{"formula": "tetragonal PdAsO4(110) surface", "sg": "I41md", "case": "6.9 Å film", "xc": "HSEsol", "remark": "doubtful: it includes the strain energy of another functional's geometry", "γ_surf [J m-2]": 0.32}
{"formula": "orthorhombic WCrO4(010) surface", "sg": "Cmmm", "case": "10.0 Å film", "xc": "r²SCAN", "remark": "not the ground state", "γ_surf [J m-2]": 1.00}
{"formula": "hexagonal Ir3Ni(11-20) surface", "sg": "P-6m2", "case": "8.1 Å film", "xc": "MS-B86bl", "remark": "doubtful: it includes the strain energy of another functional's geometry", "γ_surf [J m-2]": 2.96}
{"formula": "cubic Hf6Zr2N(111) surface", "sg": "Fm-3m", "case": "5.1 Å film", "xc": "r2SCAN+SOC", "remark": "doubtful: it includes the strain energy of another functional's geometry", "γ_surf [J m-2]": 1.82}
{"formula": "Ag2GeSbS4", "sg": "Pmn21", "case": "(110) surface, 10.3 Å film", "xc": "PBEsol", "γ_surf [J m-2]": 0.12}
{"formula": "IrNiSi", "sg": "P4/nmm", "case": "(001) surface, 11.9 Å film", "xc": "r2SCAN+rVV10", "remark": "doubtful: it includes the strain energy of another functional's geometry", "γ_surf [J m-2]": 2.67}
{"formula": "monoclinic SrZnSn2(010) surface", "sg": "P21/m", "case": "11.3 Å film", "xc": "WC", "remark": "doubtful: the reference from which the result counts may be unsound", "γ_surf [J m-2]": 0.70}
{"formula": "cubic La3Sb(311) surface", "sg": "Pm-3m", "case": "8.9 Å film", "xc": "vdW-DF3-opt1", "remark": "doubtful: it includes the strain energy of another functional's geometry", "γ_surf [J m-2]": 1.04}
{"formula": "monoclinic Sc6AsS5(010) surface", "sg": "C2/m", "case": "16.5 Å film", "xc": "PBEsol", "γ_surf [J m-2]": 1.16}
{"formula": "monoclinic Tl2ReCl2Br4(110) surface", "sg": "C2/m", "case": "17.2 Å film", "xc": "PBEsol", "remark": "not the ground state", "γ_surf [J m-2]": 0.05}
{"formula": "orthorhombic HfSnGe2O8(010) surface", "sg": "Imm2", "case": "9.9 Å film", "xc": "MACE-MPA-0 (machine-learned potential)", "γ_surf [J m-2]": 0.89}
{"formula": "cubic PtAg3(311) surface", "sg": "Pm-3m", "case": "3.6 Å film", "xc": "PET-MAD-S 1.6 (machine-learned potential)", "γ_surf [J m-2]": 1.30}
{"formula": "tetragonal MoCoNi2Si5(100) surface", "sg": "I-4m2", "case": "7.5 Å film", "xc": "r²SCAN", "γ_surf [J m-2]": 1.81}
{"formula": "trigonal Ru3RhPt2(11-20) surface", "sg": "P3m1", "case": "8.1 Å film", "xc": "HSE03", "remark": "doubtful: it includes the strain energy of another functional's geometry", "γ_surf [J m-2]": 2.93}
{"formula": "monoclinic CaTi2WO8(100) surface", "sg": "C2/m", "case": "10.5 Å film", "xc": "LDA", "remark": "doubtful: it includes the strain energy of another functional's geometry", "γ_surf [J m-2]": 0.77}
{"formula": "tetragonal V3Ru4Ni(100) surface", "sg": "I4/mmm", "case": "4.2 Å film", "xc": "r2SCAN+rVV10", "γ_surf [J m-2]": 2.95}
{"formula": "Y5CS5", "sg": "C2/m", "case": "(100) surface, 11.5 Å film", "xc": "r2SCAN+SOC", "γ_surf [J m-2]": 1.38}
{"formula": "rhombohedral PrTlTe2(11-20) surface", "sg": "R-3m", "case": "4.5 Å film", "xc": "PET-OMat-S (machine-learned potential)", "γ_surf [J m-2]": 0.30}
{"formula": "Hf3PdNi2Al3", "sg": "P-62m", "case": "(10-10) surface, 12.0 Å film", "xc": "PET-OMat-S (machine-learned potential)", "γ_surf [J m-2]": 2.03}
{"formula": "tetragonal Sr4ZnIn3(110) surface", "sg": "P4/mmm", "case": "13.9 Å film", "xc": "MACE-MPA-0 (machine-learned potential)", "γ_surf [J m-2]": 0.47}
{"formula": "scheelite-type LiBiF4(001) surface", "case": "5.6 Å film", "xc": "LDA", "remark": "doubtful: it includes the strain energy of another functional's geometry", "γ_surf [J m-2]": 0.97}
{"formula": "orthorhombic Ir2Rh(001) surface", "sg": "Immm", "case": "4.0 Å film", "xc": "r2SCAN+SOC", "remark": "doubtful: it includes the strain energy of another functional's geometry", "γ_surf [J m-2]": 3.17}
{"formula": "rhombohedral ScHfN2(11-20) surface", "sg": "R-3m", "case": "9.5 Å film", "xc": "HSE06", "remark": "doubtful: it includes the strain energy of another functional's geometry", "γ_surf [J m-2]": 3.15}
{"formula": "orthorhombic MoPt5(100) surface", "sg": "Cmmm", "case": "7.8 Å film", "xc": "PBEsol", "γ_surf [J m-2]": 2.42}
{"formula": "monoclinic SrCuInSe3(010) surface", "sg": "P21/m", "case": "4.0 Å film", "xc": "PBEsol", "γ_surf [J m-2]": 0.36}
{"formula": "tetragonal Hf2Pd3Ag(110) surface", "sg": "P4mm", "case": "4.8 Å film", "xc": "r²SCAN", "γ_surf [J m-2]": 1.60}
{"formula": "Mg2CdZnTe4", "sg": "R3m", "case": "(11-20) surface, 11.2 Å film", "xc": "mBEEF", "remark": "doubtful: it includes the strain energy of another functional's geometry", "γ_surf [J m-2]": 0.29}
{"formula": "monoclinic ScBiO3(001) surface", "sg": "P21/c", "case": "15.0 Å film", "xc": "HSE06", "γ_surf [J m-2]": 0.38}
{"formula": "CaCuSb", "sg": "P63/mmc", "case": "(11-20) surface, 4.4 Å film", "xc": "PBEsol", "γ_surf [J m-2]": 0.92}
{"formula": "cubic Ti6Al2C(111) surface", "sg": "Fm-3m", "case": "4.7 Å film", "xc": "SevenNet-0 (machine-learned potential)", "γ_surf [J m-2]": 1.56}
{"formula": "tetragonal BaMgIn3(100) surface", "sg": "I-4m2", "case": "7.2 Å film", "xc": "r²SCAN", "γ_surf [J m-2]": 0.76}
{"formula": "Sc4SiPS2", "sg": "I-4m2", "case": "(100) surface, 13.1 Å film", "xc": "r²SCAN", "γ_surf [J m-2]": 0.77}